DFT results

At the mBJ level, a neutral vacant N site (site 2 of 2) in orthorhombic beryllium silicon nitride (calculated in a cell of 32 atoms) shows a net magnetic moment of the simulation cell (spin only) of 1 μB and a maximum local spin moment of 0.196 μB. At the r2SCAN meta-GGA level, Sc substituting for Y in YPdZn (P31m) (1 out of 9) shows a ΔE_sub of 0.2 eV. According to r2SCAN meta-GGA, KCd₂F₅ (Immm) (remark: doubtful) has a reciprocal of the direction-averaged inverse hole effective mass of 7.053 mₑ. At the DFT (PBEsol) level, a neutral vacant Mg site (next to 6 Mg and 8 Rh) in Mg₃TiRh₄ (R3̄m) (32-atom supercell, elemental reference states) shows an E_form of 3.4 eV. At the HSE06 hybrid DFT level, a (1 0 1)-oriented surface of PdZrAs₂ (P4/nmm) (film 14.2 angstroms in thickness) shows a density of states within about 0.2 eV of the Fermi energy of 0.372 states/eV per atom. According to DFT-LDA, Ga substituting for Zn in ordered Cd₀.₇₅Zn₀.₂₅S₀.₇₅Se₀.₂₅ (Cm) (1 out of 4) (remark: doubtful: it includes the strain energy of another functional's geometry) has a ΔE_sub of 1.0 eV. At the r2SCAN meta-GGA level, a (0001)-oriented surface of Hf₆In₂N (P3̄m1) (film 10.2 angstroms in thickness) shows a surface energy per unit area of 1.9 J/m^2. According to r2SCAN+rVV10, a (112̄0)-oriented surface of BaFeO₆I (P312) (film 7.9 angstroms in thickness) (remark: not the ground state) has an E_vac − E_CBM of 5.6 eV. According to r2SCAN meta-GGA, CuZnRhO₄ (Imma) has a lattice constant a of 5.719 angstrom, a unit cell dimension b of 6.015 angstrom and a unit-cell edge length c of 8.809 angstrom. At the HSE12+SOC level, TiWCr2N2 (P4mm) shows a calculated bandgap of 0.0 eV. According to HSE06 hybrid DFT, Zn₆SnO₈ (Fm3̄m) (remark: doubtful: two programs disagree under PBEsol) has a calculated bandgap of 2.8 eV. At the DSH level, neutral Li on the Ca site in LiCaCl₃ (R3c) (calculated in a cell of 40 atoms) shows a calculated widest gap in the density of states around EF of 7.545 eV, a net magnetic moment of the simulation cell (spin only) of 1 μB and a maximum local spin moment of 0.159 μB. At the DFT (PBEsol) level, Zr substituting for Ta in TlTaF6 (Fm-3m) (1 in 4) shows a ΔE_sub of 1.3 eV. According to DFT (PBEsol), a neutral Li interstitial in Na2Li2ZrO4 (C2/m) (27-atom cell) has a calculated ε(lowest unoccupied) − ε(highest occupied) of 0.000 eV. At the r2SCAN meta-GGA level, a (1 1 0)-oriented surface of barium divanadate (C2/m) (film 18.5 angstroms in thickness) shows an E_vac − E_CBM of 2.2 eV. According to HSE06 hybrid DFT, a (1 0 0)-oriented surface of NaAsS₂ (C2/c) (film 13.2 angstroms in thickness) has a mean distance to the closest neighbouring atom of 2.364 angstrom, a film thickness measured between the outermost atomic centers of 12.72 angstrom and a shortest interatomic distance of 2.210 angstrom.